At the GGA-PBEsol level, Sc2Cu2Sn in P4/mbm shows an elastic stiffness c33 of 127.8 GPa, an elastic stiffness c44 of 68.93 GPa, an isotropic Poisson ratio (VRH) of 0.268, a polycrystalline P-wave velocity of 5.170 km/s, a shear sound speed (polycrystalline) of 2.909 km/s and a Debye temperature Θ_D from the average sound velocity of 372.0 K.